Relaxed structures from a DFT study of these cases:
- C on O's site with added F near the interface of amorphous Al2O3 on amorphous InGaZnO4
- C on O's site near the interface of amorphous Al2O3 on amorphous InGaZnO4

They can include metastable forms and reference structures, such as a clean host or a free molecule. Learned potentials proposed many of the starting structures, and made any amorphous part.

A periodic cell (Al52CGa20In20O157Zn20, charge +6), relaxed in r2SCAN:
270
Lattice="11 0 0 0 11 0 0 0 25.6374" pbc="T T T"
Ga 8.336 3.559 0.127
O 7.501 9.498 0.34
In 2.519 3.95 0.449
Zn 3.485 0.438 0.591
O 5.725 7.059 0.697
Zn 6.849 0.285 0.756
O 10.992 10.733 0.85
O 5.891 3.142 1.13
Ga 5.751 5.17 1.058
In 3.609 7.379 1.101
O 1.428 7.759 1.083
In 9.415 9.343 1.05
In 10.914 6.267 1.448
O 9.087 2.502 1.463
O 9.042 5.129 1.535
Zn 10.945 2.956 1.624
O 3.883 5.158 1.553
Zn 1.424 9.644 1.597
O 3.349 9.793 1.59
O 3.266 2.118 1.668
O 0.985 4.505 2.19
Ga 5.124 2.139 2.385
O 5.875 0.468 2.479
O 9.553 7.773 2.546
O 0.736 1.56 2.728
O 8.874 10.691 2.701
O 6.318 5.463 2.869
Zn 8.251 6.231 2.924
Zn 8.737 3.524 3.029
O 4.074 7.516 3.115
Ga 10.505 0.329 3.242
Ga 2.417 2.033 3.368
In 4.257 9.706 3.447
O 0.619 9.764 3.503
Zn 4.4 4.713 3.608
O 0.775 6.722 3.685
O 4.306 2.757 3.906
O 6.139 9.068 3.94
O 7.137 2.966 3.972
Ga 10.646 8.196 3.986
In 7.283 10.804 4.044
Ga 0.746 4.838 4.079
In 5.886 7.037 4.218
Zn 2.592 7.096 4.317
O 3.147 0.505 4.353
O 10.051 4.017 4.383
O 1.738 3.284 4.603
O 8.082 6.471 4.881
O 10.148 0.913 4.985
O 3.471 5.548 5.083
Zn 1.772 10.208 5.099
C 6.989 3.456 5.151
O 3.095 8.809 5.151
Ga 4.473 1.519 5.362
O 6.112 0.816 5.493
Zn 0.089 2.472 5.485
O 5.954 4.13 5.454
O 10.425 8.56 5.75
O 7.987 9.89 5.83
O 7.932 3.28 6.034
O 0.65 5.367 6.026
In 9.385 4.949 6.168
O 5.739 7.111 6.34
In 2.519 4.276 6.494
In 7.936 7.898 6.525
In 9.822 10.578 6.563
O 3.666 2.38 6.744
Zn 0.251 7.089 6.844
O 1.061 10.774 6.809
In 4.053 8.282 6.962
Zn 5.752 5.264 7.106
O 1.005 2.844 7.185
O 4.485 10.336 7.305
O 9.352 6.628 7.442
In 6.581 10.829 7.374
Zn 2.092 1.278 7.539
O 1.873 7.856 7.611
O 8.577 0.689 7.908
O 9.532 3.978 8.129
O 4.087 4.656 8.06
Ga 1.089 9.463 8.114
O 7.237 8.957 8.222
In 7.823 2.76 8.294
O 6.009 1.724 8.449
Ga 4.385 2.645 8.542
O 6.935 4.693 8.487
O 10.296 9.348 8.581
Zn 8.551 5.598 9.014
O 4.303 8.269 9.049
O 3.285 1.148 9.105
In 0.206 3.222 9.155
Ga 4.058 10.276 9.156
O 0.124 1.136 9.448
O 2.181 9.803 9.536
Zn 2.345 7.703 9.688
In 9.379 0.142 9.848
O 2.022 3.834 9.935
Ga 4.408 5.205 9.897
In 6.368 8.238 9.943
Ga 10.045 8.084 10.033
O 0.514 7.053 10.243
O 8.457 7.119 10.224
O 5.611 10.42 10.169
Zn 1.712 0.504 10.301
O 4.646 3.359 10.317
O 8.099 1.792 10.377
Zn 6.144 1.34 10.533
O 5.622 6.353 10.673
O 3.08 6.288 10.758
O 10.461 4.064 10.926
O 9.741 9.551 11.205
Ga 3.065 2.964 11.285
In 1.192 5.29 11.442
O 2.222 1.427 11.822
Ga 4.333 7.392 11.839
In 9.073 2.866 11.918
O 3.411 9.149 11.897
Zn 8.148 6.378 12.018
O 5.966 8.431 12.094
O 5.174 1.276 12.202
Zn 5.079 10.307 12.291
O 8.101 4.607 12.486
O 2.77 4.212 12.561
O 10.147 1.268 12.784
Ga 9.828 9.07 13.002
Ga 0.975 1.3 13.145
O 8.399 7.858 13.233
O 0.568 8.24 13.242
Ga 2.215 9.21 13.252
O 0.274 5.484 13.416
O 3.884 6.878 13.489
Ga 5.843 2.097 13.659
O 7.727 2.24 13.716
Zn 4.126 4.915 13.674
Ga 6.711 8.438 13.84
O 5.782 3.924 13.947
O 1.47 10.753 13.954
Al 7.649 4.121 14.121
O 6.274 10.213 14.068
O 0.965 2.675 14.289
Al 0.581 6.898 14.425
Al 0.015 4.118 14.46
O 9.565 10.008 14.533
In 9.251 1.116 14.826
O 9.35 3.784 14.924
O 3.05 9.086 14.943
O 7.465 5.62 15.092
Al 3.722 7.427 15.268
O 5.804 7.627 15.323
O 5.318 1.496 15.356
O 1.987 6.633 15.393
O 10.223 7.187 15.493
O 4.17 5.673 15.641
Al 1.988 10.354 15.702
Al 6.17 10.96 15.659
O 3.052 3.405 15.844
Al 9.878 8.945 15.94
Al 5.874 5.737 15.968
Al 1.394 2.509 16.104
O 0.64 4.308 16.143
Al 2.484 5.064 16.143
Al 8.686 6.474 16.098
O 7.816 0.33 16.232
O 2.216 0.978 16.269
O 10.535 1.895 16.438
Al 4.608 2.786 16.424
O 8.272 8.25 16.379
O 0.474 9.605 16.38
Al 9.739 3.513 16.806
O 5.816 4.076 16.814
O 5.546 9.777 16.815
Al 6.597 8.275 16.965
O 8.092 2.775 17.331
O 8.946 5.132 17.257
O 3.895 7.687 17.27
O 6.707 6.418 17.459
O 2.723 10.129 17.61
Al 7.309 4.299 17.716
Al 7.919 1.108 17.823
O 4.279 1.907 17.9
O 2.445 5.254 17.885
Al 4.203 9.305 17.852
Al 2.625 1.024 18.124
O 1.524 2.564 18.072
Al 0.953 9.544 18.103
Al 2.76 6.892 18.379
O 10.317 3.482 18.606
O 1.372 7.913 18.59
O 10.217 9.065 18.65
O 6.497 0.522 18.698
Al 1.155 4.289 18.706
O 6.824 8.547 18.744
O 9.358 0.782 18.797
Al 10.917 1.765 18.758
O 0.919 0.182 18.867
O 0.124 5.696 19.113
Al 7.255 6.837 19.194
Al 5.092 1.493 19.433
O 7.527 4.687 19.423
Al 9.453 5.021 19.384
Al 10.718 7.428 19.363
O 8.971 6.815 19.461
O 4.591 9.329 19.645
Al 9.501 10.269 19.706
Al 6.419 9.98 19.821
O 3.377 0.828 19.869
O 3.518 6.727 19.955
O 5.939 2.814 20.402
O 1.959 4.181 20.352
O 6.003 6.391 20.374
O 0.487 1.873 20.547
O 8.02 10.18 20.582
Al 4.883 7.745 20.749
Al 1.013 0.145 20.76
Al 6.164 4.634 20.788
O 5.591 0.341 20.942
O 2.121 9.714 20.897
Al 3.01 5.439 21.036
Al 3.797 10.435 20.96
O 0.16 7.48 21.082
O 10.494 10.303 21.12
O 9.746 4.686 21.158
Al 1.369 2.991 21.522
O 6.223 8.751 21.507
O 4.42 4.554 21.639
Al 6.486 1.716 21.717
Al 0.148 5.774 21.834
Al 1.762 8.114 21.794
O 3.687 8.189 22.048
Al 7.661 9.482 22.145
O 8.194 2.12 22.242
O 1.931 6.258 22.159
O 7.22 4.721 22.31
Al 8.775 3.844 22.366
O 2.76 2.375 22.491
O 1.049 0.333 22.614
O 0.631 4.033 22.694
O 3.916 10.842 22.806
Al 4.148 3.375 22.919
Al 10.719 10.048 22.87
O 9.138 8.992 23.011
O 5.601 2.36 23.13
O 7.085 10.907 23.185
Al 2.536 0.798 23.297
O 10.303 6.088 23.4
O 0.877 8.665 23.404
O 5.192 6.308 23.582
Al 4.26 7.722 23.621
Al 8.367 1.11 23.721
Al 6.741 5.677 23.721
Al 5.372 10.669 23.787
Al 9.395 7.479 23.901
O 9.96 0.416 24.089
O 9.3 3.782 24.145
Al 10.995 4.425 24.249
O 7.701 7.098 24.29
O 5.359 8.99 24.338
O 4.06 3.488 24.703
Al 1.169 7.518 24.838
O 2.963 7.552 24.761
O 2.073 0.65 24.966
Al 5.696 2.571 24.985
O 7.493 1.852 25.091
O 6.801 4.557 25.137
O 5.173 0.739 25.235
Al 0.338 0.964 25.181
O 1.014 5.535 25.268
Al 6.603 8.14 25.281
O 0.563 2.83 25.36
O 10.273 7.807 25.416

A periodic cell (Al52CGa20In20O157Zn20, charge +6), relaxed in r2SCAN:
270
Lattice="11 0 0 0 11 0 0 0 25.6374" pbc="T T T"
In 2.476 3.916 0.266
O 7.599 9.463 0.302
O 9.682 5.109 0.44
O 0.081 10.715 0.676
Zn 6.824 0.17 0.774
Zn 3.588 0.751 0.754
O 5.89 7.175 0.842
Ga 5.79 4.961 0.924
In 3.679 7.462 0.991
O 1.57 7.925 0.993
In 9.536 9.335 0.977
O 5.784 3.008 1.151
O 3.969 5.23 1.35
In 0.287 6.305 1.346
Zn 1.51 9.815 1.542
O 8.912 2.847 1.623
Zn 10.816 3.098 1.6
O 3.387 10.022 1.657
O 3.046 2.403 1.79
O 1.189 4.481 2.099
Zn 8.768 5.632 2.113
O 9.715 7.581 2.335
O 6.913 5.253 2.389
O 5.862 0.352 2.498
O 0.427 1.534 2.663
O 8.891 10.552 2.663
Ga 6.004 2.215 2.768
Zn 3.78 4.25 3.043
In 6.338 7.186 3.02
O 4.251 7.612 2.968
Ga 2.111 1.882 3.275
Ga 10.356 0.293 3.41
Zn 8.706 3.259 3.534
In 4.357 9.818 3.474
O 9.927 4.766 3.614
O 1.068 6.807 3.557
O 0.564 9.799 3.575
Ga 10.766 8.126 3.782
O 7.412 2.033 3.948
O 4.737 2.845 3.973
Ga 0.995 4.88 3.96
O 6.223 9.043 4.028
In 7.357 10.91 4.143
O 3.04 0.566 4.295
Zn 2.986 7.071 4.294
O 7.769 6.786 4.523
O 1.45 3.049 4.607
O 2.927 5.164 4.551
O 3.114 8.844 5.14
Zn 1.765 10.219 5.128
O 10.021 0.905 5.163
Ga 4.461 1.543 5.242
In 9.476 5.92 5.328
O 5.726 0.305 5.646
O 10.393 7.856 5.576
O 8.288 9.749 5.606
Zn 0.07 2.283 5.817
O 0.537 5.246 5.89
In 7.026 8.12 5.913
O 8.604 4.013 5.989
O 5.178 7.034 6.223
In 2.424 4.049 6.374
Zn 0.938 7.02 6.371
O 3.605 2.227 6.683
C 7.801 4.63 6.754
In 9.681 10.513 6.82
O 0.931 10.62 6.868
O 8.083 5.873 7.097
In 4.011 8.504 7.079
O 6.762 4.074 7.241
O 0.968 2.771 7.384
Zn 5.376 5.671 7.532
Zn 2.316 1.008 7.604
O 1.948 7.832 7.695
O 3.835 4.586 7.82
O 6.598 8.907 7.814
O 3.82 10.465 7.808
In 6.004 10.918 7.756
O 8.298 0.429 8.147
Ga 1.032 9.375 8.259
In 7.866 2.444 8.543
Ga 4.254 2.884 8.494
O 5.864 1.877 8.558
O 10.227 9.159 8.596
O 9.111 3.978 8.97
O 4.221 8.158 9.219
O 3.051 1.692 9.324
In 0.138 3.317 9.31
Zn 8.109 5.566 9.27
O 10.805 1.197 9.429
O 6.128 5.984 9.366
Zn 2.367 7.07 9.493
In 6.355 8.21 9.791
O 1.895 9.884 9.755
Ga 3.78 9.9 9.812
O 1.924 4.194 9.906
O 5.598 10.451 9.998
Ga 10.064 7.982 10.13
In 9.276 0.087 10.19
Zn 1.464 0.686 10.226
O 8.354 7.22 10.22
O 4.718 3.45 10.342
O 0.522 6.9 10.275
Zn 5.885 1.436 10.581
O 7.924 1.664 10.598
Ga 4.922 5.244 10.62
O 3.4 6.339 10.877
Ga 2.945 3.01 11.04
O 9.787 9.43 11.299
O 10.784 3.704 11.367
In 1.237 5.288 11.64
O 2.123 1.515 11.751
O 3.537 9.432 11.796
In 9.077 2.785 11.998
O 6.005 8.482 12.01
Ga 4.351 7.504 12.056
O 5.584 5.947 12.206
Zn 7.647 6.357 12.159
O 5.176 1.262 12.319
O 2.895 4.188 12.48
O 8.128 4.565 12.462
Zn 5.189 10.354 12.463
O 10.124 1.07 12.746
Ga 0.958 1.288 13.107
Ga 9.874 8.985 13.113
O 8.389 7.801 13.255
O 0.604 8.262 13.324
Ga 2.344 9.162 13.294
Zn 4.305 4.813 13.544
O 3.273 7.417 13.487
O 0.407 5.551 13.553
Ga 5.937 2.035 13.751
O 7.818 2.197 13.787
Ga 6.794 8.458 13.893
O 1.526 10.754 13.91
O 5.879 3.828 14.075
Al 7.706 4.117 14.133
O 6.355 10.222 14.113
O 0.922 2.652 14.276
Al 0.038 4.132 14.47
Al 0.653 6.972 14.558
O 9.54 9.935 14.618
In 9.312 1.024 14.85
O 9.373 3.873 14.937
O 7.457 5.649 15.054
O 3.161 9.277 15.075
O 4.158 5.731 15.348
Al 3.66 7.547 15.326
O 5.765 7.645 15.264
O 5.355 1.456 15.427
O 1.986 6.752 15.637
O 10.244 7.22 15.573
Al 1.976 10.439 15.672
Al 6.22 10.943 15.734
O 3.08 3.418 15.816
Al 5.842 5.748 15.891
Al 1.397 2.542 16.097
O 0.709 4.326 16.129
Al 2.521 5.082 16.11
Al 8.693 6.475 16.069
Al 9.88 8.955 16.092
O 7.867 0.3 16.283
O 2.214 1.024 16.296
O 10.519 1.924 16.403
Al 4.608 2.783 16.427
O 8.231 8.231 16.365
O 0.503 9.663 16.384
Al 9.69 3.506 16.802
O 5.742 4.136 16.81
O 5.571 9.752 16.835
Al 6.572 8.237 16.981
O 8.914 5.139 17.24
O 8.03 2.8 17.302
O 3.946 7.684 17.269
O 6.663 6.405 17.431
Al 7.26 4.344 17.689
O 2.743 10.186 17.675
Al 7.93 1.138 17.841
Al 4.202 9.325 17.844
O 4.271 1.931 17.916
O 2.553 5.229 17.87
Al 2.627 1.054 18.148
O 1.522 2.593 18.092
Al 1.006 9.591 18.102
Al 2.765 6.891 18.35
O 10.289 3.483 18.579
O 1.404 7.951 18.569
O 10.217 9.083 18.561
O 6.497 0.534 18.678
Al 1.195 4.324 18.67
O 6.834 8.519 18.747
O 9.373 0.827 18.808
Al 10.929 1.81 18.822
O 0.911 0.219 18.889
O 0.127 5.724 18.904
Al 7.272 6.813 19.186
Al 9.485 5.039 19.312
Al 10.744 7.425 19.299
Al 5.09 1.497 19.434
O 7.522 4.712 19.396
O 8.993 6.823 19.43
O 4.617 9.344 19.619
Al 9.551 10.293 19.68
Al 6.449 9.978 19.795
O 3.374 0.855 19.898
O 3.518 6.747 19.934
O 5.928 2.816 20.396
O 1.898 4.274 20.384
O 6.005 6.388 20.357
O 8.059 10.184 20.534
O 0.509 1.914 20.592
Al 4.917 7.77 20.677
Al 1.071 0.184 20.777
Al 6.169 4.632 20.763
O 5.605 0.328 20.91
O 2.155 9.728 20.866
O 0.225 7.419 21.007
Al 3.828 10.438 20.959
O 9.832 4.676 21.073
Al 3.03 5.478 21.052
O 10.549 10.319 21.096
O 6.271 8.751 21.47
Al 1.354 3.061 21.585
Al 6.508 1.686 21.688
O 4.447 4.593 21.659
Al 1.799 8.126 21.73
Al 0.21 5.753 21.86
O 3.758 8.211 21.99
O 8.212 2.094 22.108
Al 7.698 9.51 22.111
Al 8.813 3.81 22.227
O 7.261 4.726 22.246
O 1.989 6.309 22.196
O 2.789 2.411 22.475
O 1.118 0.346 22.638
O 0.656 4.101 22.784
O 3.958 10.851 22.801
Al 4.205 3.365 22.904
Al 10.749 10.08 22.854
O 9.166 9.004 22.975
O 5.641 2.323 23.113
O 7.123 10.95 23.128
Al 2.607 0.838 23.314
O 0.935 8.704 23.293
O 10.258 6.082 23.35
Al 4.363 7.773 23.55
Al 8.429 1.178 23.657
Al 6.813 5.649 23.684
O 5.274 6.345 23.739
Al 5.423 10.697 23.771
O 9.309 3.609 23.943
Al 9.444 7.502 23.881
O 10.005 0.455 24.016
Al 10.857 4.563 24.338
O 7.772 7.058 24.29
O 5.475 9.006 24.284
O 4.129 3.459 24.684
Al 1.272 7.636 24.734
O 3.065 7.726 24.683
O 2.19 0.835 25.001
Al 5.761 2.501 24.991
O 6.817 4.449 25.049
Al 0.404 1.024 25.111
O 7.564 1.821 25.089
O 1.214 5.633 25.13
O 5.221 0.715 25.239
Al 6.69 8.134 25.226
O 10.428 7.906 25.291
O 0.497 2.873 25.369
Ga 8.453 3.541 25.621

A periodic cell (Al52CGa20In20O157Zn20, charge +6), relaxed in HSE06:
270
Lattice="11 0 0 0 11 0 0 0 25.6374" pbc="T T T"
Ga 8.25 3.486 0.029
O 7.523 9.52 0.294
In 2.484 3.987 0.357
Zn 3.442 0.469 0.55
Zn 6.81 0.263 0.744
O 5.795 7.129 0.771
O 10.991 10.798 0.818
O 5.811 3.135 1.046
In 3.617 7.402 1.027
O 1.428 7.788 1.045
In 9.433 9.411 0.995
Ga 5.681 5.192 1.056
O 3.818 5.29 1.188
O 9.042 2.661 1.447
In 10.966 6.304 1.453
Zn 10.931 2.966 1.589
Zn 1.404 9.665 1.563
O 3.318 9.853 1.569
O 3.229 2.13 1.674
O 9.11 5.289 1.694
O 0.986 4.512 2.175
Ga 5.073 2.143 2.324
O 5.901 0.525 2.45
O 9.688 7.921 2.489
O 8.858 10.739 2.695
O 0.685 1.623 2.784
O 6.158 5.391 2.896
Zn 8.298 6.485 2.87
Zn 8.761 3.752 3.009
O 4.019 7.566 3.058
Ga 10.491 0.335 3.252
Ga 2.411 2.046 3.367
In 4.126 9.726 3.444
O 0.662 9.815 3.483
O 0.805 6.715 3.714
O 4.363 2.685 3.925
Ga 10.728 8.242 3.965
O 5.987 9.202 4.008
In 7.253 10.827 4.034
O 7.326 3.01 4.1
Zn 4.827 4.55 4.089
Ga 0.774 4.833 4.055
In 5.834 7.151 4.095
Zn 2.658 7.006 4.319
O 3.108 0.512 4.382
O 10.105 4.042 4.457
O 1.782 3.304 4.613
O 7.864 6.85 4.639
O 10.198 0.86 5.017
Zn 1.737 10.194 5.149
O 3.536 5.5 5.16
O 3.042 8.771 5.162
C 7.171 3.405 5.288
Ga 4.471 1.467 5.392
Zn 0.175 2.405 5.409
O 6.141 0.849 5.525
O 6.101 4.018 5.63
O 10.487 8.606 5.726
O 7.989 9.903 5.822
O 0.743 5.393 6.08
O 8.088 3.214 6.181
O 5.693 7.093 6.296
In 9.717 4.698 6.415
In 2.533 4.264 6.543
In 7.856 7.883 6.452
In 9.809 10.559 6.582
O 3.658 2.361 6.765
Zn 0.236 7.137 6.802
In 4.058 8.286 6.936
O 1.051 10.778 6.861
O 0.95 2.872 7.202
Zn 5.752 5.312 7.165
O 9.28 6.539 7.279
O 4.508 10.331 7.293
In 6.603 10.815 7.365
Zn 2.056 1.302 7.578
O 1.85 7.862 7.637
O 8.589 0.653 7.96
O 4.101 4.627 8.09
O 7.204 8.909 8.181
Ga 1.088 9.467 8.152
In 7.824 2.745 8.4
O 9.558 3.967 8.377
O 6.023 1.7 8.489
O 6.933 4.665 8.52
Ga 4.399 2.624 8.563
O 10.303 9.309 8.62
Zn 8.482 5.671 8.969
O 4.3 8.254 9.014
O 3.29 1.132 9.112
Ga 4.065 10.256 9.133
In 0.256 3.155 9.281
O 0.171 1.079 9.482
O 2.206 9.775 9.556
Zn 2.343 7.654 9.66
In 9.413 0.117 9.872
O 2.064 3.853 9.933
Ga 4.402 5.184 9.923
In 6.34 8.241 9.924
Ga 10.069 8.076 10.091
O 8.467 7.131 10.225
O 5.604 10.381 10.167
O 4.649 3.344 10.34
O 0.513 7.013 10.291
Zn 1.767 0.454 10.354
O 8.134 1.754 10.425
Zn 6.163 1.282 10.55
O 5.618 6.36 10.658
O 3.09 6.286 10.778
O 10.624 3.884 11.127
O 9.76 9.544 11.245
Ga 3.067 2.967 11.297
In 1.22 5.284 11.501
O 2.218 1.444 11.845
Ga 4.335 7.391 11.852
O 3.416 9.139 11.933
In 9.083 2.821 11.985
Zn 8.127 6.37 12.015
O 5.974 8.413 12.097
O 5.22 1.248 12.225
Zn 5.08 10.286 12.318
O 8.123 4.591 12.488
O 2.792 4.212 12.571
O 10.151 1.225 12.853
Ga 9.826 9.057 13.045
Ga 0.979 1.303 13.174
O 8.396 7.846 13.241
O 0.567 8.24 13.285
Ga 2.216 9.195 13.279
O 0.299 5.499 13.456
O 3.903 6.87 13.503
Ga 5.867 2.09 13.675
O 7.749 2.237 13.75
Zn 4.145 4.909 13.688
Ga 6.713 8.424 13.847
O 5.803 3.915 13.947
O 1.495 10.752 13.963
Al 7.664 4.122 14.127
O 6.276 10.192 14.084
O 0.97 2.684 14.306
Al 0.024 4.125 14.476
Al 0.583 6.904 14.471
O 9.555 9.981 14.579
In 9.258 1.082 14.855
O 9.36 3.807 14.937
O 3.053 9.073 14.959
O 7.465 5.612 15.101
Al 3.727 7.414 15.277
O 5.808 7.609 15.328
O 5.319 1.485 15.36
O 1.998 6.628 15.417
O 10.221 7.178 15.533
O 4.172 5.66 15.648
Al 1.993 10.349 15.709
Al 6.168 10.948 15.666
O 3.054 3.397 15.85
Al 5.875 5.72 15.968
Al 9.876 8.928 15.989
Al 1.393 2.511 16.113
Al 8.676 6.465 16.115
O 7.806 0.332 16.238
O 0.648 4.306 16.159
Al 2.49 5.054 16.152
O 2.205 0.975 16.273
O 10.525 1.895 16.438
Al 4.606 2.774 16.425
O 8.262 8.232 16.397
O 0.484 9.592 16.375
Al 9.729 3.509 16.805
O 5.813 4.061 16.812
O 5.546 9.762 16.813
Al 6.582 8.252 16.964
O 8.085 2.776 17.336
O 8.938 5.124 17.272
O 3.896 7.678 17.267
O 6.702 6.394 17.459
O 2.722 10.124 17.6
Al 7.299 4.297 17.718
Al 7.906 1.111 17.822
Al 4.199 9.297 17.839
O 4.269 1.897 17.895
O 2.443 5.249 17.889
Al 2.617 1.02 18.117
O 1.517 2.56 18.068
Al 0.959 9.539 18.093
Al 2.751 6.888 18.368
O 10.312 3.478 18.597
O 1.367 7.912 18.586
O 10.206 9.055 18.603
O 6.486 0.518 18.687
Al 10.909 1.761 18.735
Al 1.135 4.289 18.684
O 6.79 8.519 18.741
O 0.91 0.176 18.848
O 9.353 0.775 18.774
O 0.106 5.697 19.079
Al 7.242 6.816 19.193
Al 10.706 7.423 19.34
Al 5.078 1.479 19.423
O 7.508 4.688 19.423
Al 9.441 5.023 19.359
O 8.958 6.813 19.445
O 4.575 9.325 19.626
Al 9.496 10.26 19.669
Al 6.404 9.968 19.803
O 3.366 0.814 19.851
O 3.514 6.72 19.936
O 1.929 4.194 20.336
O 5.916 2.809 20.39
O 5.993 6.384 20.378
O 0.47 1.867 20.522
O 8.014 10.163 20.541
Al 1.002 0.143 20.735
Al 4.874 7.743 20.718
Al 6.143 4.63 20.789
O 5.579 0.333 20.917
O 2.107 9.71 20.879
Al 3.782 10.42 20.935
Al 2.99 5.442 21.018
O 9.731 4.681 21.131
O 0.146 7.473 21.053
O 10.487 10.295 21.08
Al 1.335 2.998 21.492
O 6.209 8.758 21.474
O 4.399 4.556 21.628
Al 6.475 1.702 21.688
Al 0.13 5.775 21.806
Al 1.745 8.111 21.77
O 3.683 8.181 22.016
O 1.911 6.264 22.133
Al 7.651 9.479 22.107
O 8.175 2.123 22.207
Al 8.75 3.851 22.335
O 7.192 4.722 22.316
O 2.734 2.355 22.417
O 1.023 0.33 22.585
O 0.616 4.042 22.675
Al 10.702 10.044 22.828
O 3.898 10.833 22.771
Al 4.125 3.336 22.861
O 9.127 9.004 22.967
O 5.579 2.328 23.093
O 7.07 10.907 23.135
Al 2.518 0.793 23.245
O 10.257 6.084 23.359
O 0.849 8.667 23.356
O 5.177 6.314 23.635
Al 4.252 7.733 23.594
Al 8.346 1.103 23.672
Al 6.735 5.694 23.731
Al 5.36 10.655 23.738
Al 9.391 7.499 23.867
O 9.939 0.427 24.052
O 9.276 3.767 24.104
Al 10.951 4.458 24.213
O 7.695 7.131 24.245
O 5.367 8.988 24.305
O 3.995 3.389 24.631
O 2.937 7.642 24.711
Al 1.147 7.554 24.812
O 2.054 0.677 24.91
Al 5.604 2.499 24.946
O 7.45 1.831 25.04
Al 0.326 0.992 25.118
O 5.143 0.7 25.198
O 6.838 4.641 25.183
O 0.964 5.563 25.235
O 0.546 2.849 25.331
Al 6.612 8.153 25.263
O 10.273 7.856 25.364
